diamond cubic Si [Fd3̄m, no. 227], complex of an interstitial O atom and an interstitial N atom, charge -1, Cs symmetry, local vibrational mode: the highest of 5, an asymmetric Si-O-Si stretch by r2SCAN meta-GGA -> harmonic wavenumber ν̃ 1022 cm^-1, harmonic wavenumber for a supercell of 64 lattice sites with single-k-point sampling 1013 cm^-1, harmonic vibrational frequency with ¹⁸O substituted for ¹⁶O at the defect O atom 981 cm^-1, harmonic vibrational frequency with the defect's ¹⁴N replaced by ¹⁵N 1021 cm^-1
O absorbed interstitially below the stepped Ir(211) surface, weakest-bound O at 9.6 atoms/nm² (7/cell), most stable subsurface site at depth ≤ 2.15 Å, others still adsorbed by rev-vdW-DF2 (remark: metastable, as a structure with another adatom moved lies lower) -> greatest distance moved by a host atom under the combined influence of the cell's O atoms 0.63 Å, substrate deformation energy per supercell caused by all its O atoms 3.36 eV
amorphous SiO2 with 4.1 OH per nm², reaction [C4H9O3P]H* + RuCp2 → [C4H9O3P]Ru(C5H5)* + CpH (RuCp2 = bis(cyclopentadienyl)ruthenium) at a full inhibitor layer of butylphosphonic acid (bound by BuPO3H2 + OH* → PC4H10O3* + H2O; 3.4 per nm²), 1.45 nm² cell by optB88-vdW//r2SCAN+rVV10 (remark: not checked against measurements; one patch of a glass that a learned potential made; the slab has a lower form) -> ETS relative to the separated reactants 1.55 eV, activation energy Ea referenced to the adsorbed state 2.58 eV, reaction energy with the products still adsorbed, referenced to the separated reactants 0.30 eV, reaction energy from the separated reactants to the separated products 1.42 eV
HfI₄/a-Al₂O₃ with 7.2 surface OH groups per nm², associative (non-dissociative) adsorption at 0.90 nm⁻² by RPBE-D3//r2SCAN+rVV10 (remark: not checked against measurements; one small patch, and a learned potential made the glass; the surface is metastable, as it has a lower form; a bond of the surface opens) -> binding energy to the surface (negative if bound) -1.70 eV
amorphous In-Ga-Zn oxide (In:Ga:Zn = 1:2:1), O atom (bonded to 3 Ga; 3.01 Å from the defect) at interstitial H (charge -1; as H on metal; nearest metals Ga at 1.5 Å, Ga at 2.7 Å, In at 2.8 Å, Ga at 3.0 Å and Ga at 3.0 Å) by r2SCAN meta-GGA (remark: not checked against measurements; a learned potential made the glass; usually not the lowest form at this charge; includes a lasting rearrangement of the glass; without the cell's charged background, about 0.2 eV higher per unit of positive charge; with the core hole its sign may differ) -> initial-state ΔBE(O 1s) vs. the O mean in the defect-free film 0.39 eV, initial-state O 1s core-level shift (CLS) from the same atom's binding energy in the pristine structure -0.09 eV
O vacancy with added H near the amorphous Al₂O₃/amorphous InGaZnO₄ interface, distance from interface 1 into the amorphous Al₂O₃: 1.2 Å by TASK (remark: one site in one model; a metastable level in HSE06; the passivant doesn't stay bonded at the defect; includes a wider rearrangement of the stack; the same calculation in HSE06 missed its lab check) -> E(+2/+1) − EV, with EV of amorphous InGaZnO₄ 1.18 eV
amorphous InGaZnO4, Ga atom (bonded to 4 O; 3.86 Å from the defect) at an O vacancy (charge +2; the missing O was bonded to 1 Ga and 2 Zn; nearest metals Zn at 1.9 Å, Ga at 2.1 Å, Zn at 2.6 Å, Zn at 2.8 Å and Zn at 3.3 Å) by r2SCAN meta-GGA (remark: such values missed their lab check; a learned potential made the glass) -> ⁷¹Ga quadrupolar coupling constant C_Q -24.7 MHz, quadrupolar asymmetry 0.32
bond scission of adsorbed CCHCHC(CH)CHC that gives CCHCHC(C)CHC* and H* on rhodium (111) by harmonic transition-state theory on rev-vdW-DF2 (remark: this method missed its lab check on barriers) -> log10 kf(200 °C) in s⁻¹ 10.2, log10 kf(300 °C) in s⁻¹ 10.9, log10 kf(400 °C) in s⁻¹ 11.3, log10 of the backward rate constant in site⁻¹ s⁻¹ at 300 °C and unit coverages 8.2
Ca and Si co-doped wurtzite Al₀.₇₅Sc₀.₂₅N (2.08% and 2.08% of cation sites, respectively), zero stress, one Al₃₄Sc₁₂SiCaN₄₈ special quasirandom structure (SQS) by r2SCAN meta-GGA (remark: not checked against measurements) -> a lattice parameter 3.230 Å, cell length c 5.033 Å
surface dissociation step C₂H₂* + * → CHC* + H* on Al/Ir-terminated IrAl(110) by rev-vdW-DF2 -> breaking C-H bond distance at the TS 1.43 Å, abs(ν_imag) at the TS, rigid slab 907 cm^-1, net Bader charge of the adsorbate at the transition state -0.70 e, zero-point vibrational energy correction to the forward reaction barrier -0.19 eV
β-Ga₂O₃:W (C2/m) with [W] = 3.2×10²¹ cm⁻³ (8.33% of the Ga sites), periodic supercell, dopant charge state q = 0, site next to 6 O, undoped r2SCAN cell parameters, site point group m, SOC not included by r2SCAN meta-GGA (remark: not checked against measurements; dopant states pin the Fermi level, so the carrier count is an estimate) -> M_tot per dopant 2.93 μB, magnetic moment of the tungsten atom 2.24 μB, magnetic moment on the neighbours of W 0.12 μB
bare monoclinic-phase HfO₂ (1̄11) substrate, C atom (bonded to 3 H and Al) of intact adsorbed AlMe2Cl, coverage 0.76 × 10¹⁴ cm⁻² by r2SCAN ΔSCF on r2SCAN+rVV10 geometries (remark: its lab check passed, but had no case like this) -> binding energy Eb of the carbon 1s level with respect to the vacuum level of the surface without adsorbates (calibrated to one measured line) 288.46 eV
clean copper (111) versus OH-terminated amorphous HfO₂ (6.7 OH/nm²), initial uptake of dichlorobis(cyclopentadienyl)hafnium after the inhibitor bis(dimethylamino)dimethylsilane (100 Pa; a layer with a one-molecule gap in each cell wherever it stays), 10 Pa precursor partial pressure by transition-state theory on r2SCAN+rVV10 (no better than guessing on published processes) (remark: this method missed its lab check on sticking probabilities; first steps on ideal surfaces, not a film's selectivity; one patch of a glass that a learned potential made; the limits are for a further step that takes 1 s or no time; this approach missed its lab check on selectivity; uptake on Cu(111) may be too high; uptake on HfO2 is rough) -> lower bound on log10 of the ratio of uptake rates, Cu(111) to HfO₂, at 150 °C -3.1, lower bound on log10 of the ratio of uptake rates, Cu(111) to HfO₂, at 250 °C 0.4, lower bound on log10 of the ratio of uptake rates, Cu(111) to HfO₂, at 350 °C 0.2, upper limit of log10 of the uptake rate on Cu(111) over that on HfO₂ at 150 °C 6.1, upper limit of log10 of the uptake rate on Cu(111) over that on HfO₂ at 250 °C 5.7, upper limit of log10 of the uptake rate on Cu(111) over that on HfO₂ at 350 °C 5.3
the aqueous conversion of [Hf(O2)(OH)4(H2O)]²⁻ (distorted pentagonal bipyramidal, singlet, ligand bound by 2 O) to [Hf(HO2)(OH)5]²⁻ (octahedral, singlet, ligand bound by 1 O, protonated at O), balanced by liquid water; ligand, in any protonation state: peroxide by r2SCAN-D4/SMD//B3LYP-D4 with no outer waters (remark: not checked against measurements) -> standard ΔG at 25 °C 4.0 kJ/mol
Ru [P63/mmc], large monolayer island on the (10-10) surface, unreconstructed, Wulff shape at 0 K from the step along [-12-10] and the step along [0001] by LDA on rescaled PBEsol geometries (remark: the same calculation in r2SCAN+rVV10 missed its lab check) -> island width ratio w_max/w_min 2.80, total length of steps along [1̄21̄0], normalized to the island perimeter 72 %, total length of steps along [0001], normalized to the island perimeter 28 %
clean Mo(110) surface, reaction [O]* + MoCp2H2 → H* + [O]MoH(C5H5)2 (MoCp2H2 = bis(cyclopentadienyl)dihydridomolybdenum) at a full inhibitor layer of acetic acid (bound by AcOH → C2H3O* + O* + ½ H2; 3.9 per nm²), less one molecule per cell,, 1.54 nm² supercell, gas pressure 10 Pa by transition-state theory on optB88-vdW//r2SCAN+rVV10 (remark: not checked against measurements; a spectator ligand has slipped on or left its metal; from a constrained structure, not a true saddle; with estimated vibrations) -> log10[k(250 °C)/s⁻¹] for the adsorbed precursor state reacting 9.6
[NbOF₄(H₂O)]⁻ dissolved in water, distorted octahedral, S = 0 by B3LYP-D4/C-PCM with no outer waters -> O–H distance for the bond involving the most positive hydrogen atom 0.971 Å, zero point energy EZP 90.2 kJ/mol, ligancy of Nb 6
gaseous Mo(CO)(N2)⁺, sextet, cation of: carbonyl(dinitrogen)molybdenum by r2SCAN-D4//ωB97X-D3(BJ) -> ΔE_elec (quartet − sextet) 0.52 eV
gas-phase dissociative electron attachment e⁻ + AlBr3(NCMe) → AlBr2(NCMe)⁻ (as loosely held pieces) + Br, NCMe: acetonitrile by r2SCAN-D4//ωB97X-D3(BJ) (remark: not checked against measurements) -> reaction threshold energy from thermochemistry at 0 K 2.64 eV
RuSi [Pm3̄m, no. 221], tensile axis ∥ [111], all other σij = 0 by r2SCAN meta-GGA (remark: past the first instability in r2SCAN) -> tensile stress (true) at 10% extension 16.9 GPa, tensile stress (true) at 12.5% extension 19.0 GPa, tensile stress (true) at 15% extension 20.3 GPa, tensile stress (true) at 17.5% extension 20.9 GPa, tensile stress (true) at 20% extension 21.3 GPa, tensile stress (true) at 22.5% extension 21.4 GPa
amorphous In-Zn oxide (In:Zn = 1:5), H atom (of a hydroxyl; nearest O at 0.969 and 2.08 Å; its O has Zn at 1.97 Å (which has 5 O), Zn at 2.03 Å (5 O), Zn at 2.10 Å (5 O)) at interstitial H (charge +1; as a hydroxyl; nearest metals Zn at 2.4 Å, Zn at 2.5 Å, Zn at 2.6 Å, Zn at 2.6 Å and Zn at 2.7 Å) by r2SCAN meta-GGA (remark: such values missed their lab check, which had only other elements; a learned potential made the glass; includes a lasting rearrangement of the glass) -> ²H quadrupolar coupling constant (C_Q) 0.281 MHz, quadrupolar asymmetry 0.03
Nb [Im-3m], Bi on Nb's site at the coherent twin boundary on (112), after sliding sideways from the ideal structure by RPBE on r2SCAN geometries (remark: not checked against measurements; the reference site may not be converged) -> segregation energy at the site closest to the fault plane (negative = bound) -0.047 eV
a shorted capacitor of polar (Pca21) Hf0.5Zr0.5O2 (001) between Si-ended CoSi2(001) electrodes, 16 cation planes thick, ordered alloy, fluorite-type CoSi2 strained to fit the film, abrupt single-domain model, polarization counted from cubic fluorite, planes counted from the interface that the polarization points away from by r2SCAN+rVV10 (remark: not checked against measurements; the electrode is strained by up to 5.1%) -> out-of-plane polar displacement of cations relative to anions in cation layer 2 0.29 Å, out-of-plane polar displacement of cations relative to anions in cation layer 3 0.29 Å, out-of-plane polar displacement of cations relative to anions in cation layer 4 0.29 Å, out-of-plane polar displacement of cations relative to anions in cation layer 5 0.29 Å, out-of-plane polar displacement of cations relative to anions in cation layer 6 0.29 Å, out-of-plane polar displacement of cations relative to anions in cation layer 7 0.29 Å
LuZn₂ [Imma, no. 74], r2SCAN-relaxed structure, a < b < c by r2SCAN + Boltzmann transport with a constant mean free path (remark: this method missed its lab check; the bands' parts of the mean Hall coefficient nearly cancel, so unequal scattering could change even its sign) -> nH(295 K) from the magnitude of the mean Hall coefficient 6.31 ×10²² cm⁻³, Hall mobility μH at 295 K per nanometer of mean free path 0.718 cm² V⁻¹ s⁻¹
the gas-phase reaction Ni(CH2CHCH2)2 → NiH(CH2CHCH2) + CH2CCH2 by PBE0-D3(BJ) (remark: not checked against measurements) -> reaction enthalpy at 298 K 310.0 kJ/mol, entropy change on reaction at a temperature of 298 K and a pressure of 1 bar 188 J/(mol K)
ordered Hf₀.₅Zr₀.₅O₂ [Pc, no. 7], complex of the O vacancy and a N atom occupying an O lattice site, polar orthorhombic phase, Hf and Zr in alternate (001) planes, charge -1, on the O site with 2 Hf at 2.12 to 2.24 Å and 2 Zr at 2.15 to 2.26 Å and the O site with 2 Hf at 2.13 to 2.25 Å and 2 Zr at 2.13 to 2.26 Å, atom: N with 2 Hf at 2.08 to 2.13 Å, 2 Zr at 2.11 to 2.23 Å and 3 O at 2.59 to 2.70 Å, part of the defect by HSE06 ΔSCF on r2SCAN geometries (remark: such values missed their lab check) -> N 1s core-level shift with respect to N_O in the -1 charge state 0.10 eV
In-Ga-Zn oxide (amorphous, 4:1:1 metal atomic ratio), Ga atom (bonded to 4 O; 3.31 Å from the defect) at an O vacancy holding one H (charge +1; as H on metal; the missing O was bonded to 3 In and 1 Ga; nearest metals In at 2.2 Å, In at 2.3 Å, Zn at 2.8 Å, In at 2.8 Å and Ga at 3.3 Å) by r2SCAN meta-GGA (remark: not checked against measurements; a learned potential made the glass; without the cell's charged background, about 0.2 eV higher per unit of positive charge; with the core hole its sign may differ) -> initial-state ΔBE(Ga 1s) vs. the Ga mean in the defect-free film -0.07 eV, initial-state Ga 1s core-level shift (CLS) from the same atom's binding energy in the pristine structure -0.06 eV
GeS₂ with an amorphous structure, reaction S-S + HF → S-F + H-S of one molecule with one S-S bond, at one 2.05 Å bond picked as typical, with the attacked S bonded to 1 S and 1 Ge, and the leaving S to 2 S at an angle of 107° to the bond, in the product by r2SCAN+rVV10 (remark: a learned potential made the glass) -> atoms-in-molecules (AIM) charge on the S undergoing attack 0.29 e, AIM charge on the departing sulfur atom 0.01 e, partial charge (Bader) on the molecule's F -0.66 e, q_Bader(transferred H) 0.02 e
clean NiAl(110), etch step CH3F(g) → CH3 (on 1 Al and 2 Ni) + F (on 1 Al) (CH3F breaking its C-F bond), 0.92 nm² surface cell by r2SCAN+rVV10 (remark: not checked against measurements) -> activation energy Ea, referenced to the adsorbed state 0.77 eV, transition state energy with respect to the separated reactants 0.46 eV, reverse reaction barrier 2.19 eV, overall barrier (largest rise from any state to a later one) 0.77 eV
formation of SiH₃SiH* and SiH₃* from SiH₃SiHSiH₃* on (021)-oriented C49-TiSi₂ with silicon termination (axis convention a < c < b) by RPBE//rev-vdW-DF2 (remark: not checked against measurements) -> energy of reaction with all species adsorbed separately -0.40 eV
W(110) with its terrace covered by 3.5 Cl per nm², etch step *WO + *Cl → WOCl(g) (the W is an adatom, and takes Cl from the terrace), 1.13 nm² surface cell by r2SCAN+rVV10 -> ΔE_ZPE for the activation barrier -0.01 eV
adsorbed H₂O₂ on β-Si₃N₄(0001) terminated with 6.0 F plus 6.0 NH per nm², associative (non-dissociative) adsorption at 0.67 nm⁻² by r2SCAN+rVV10 (remark: not checked against measurements) -> binding energy to the surface (negative if bound) -0.59 eV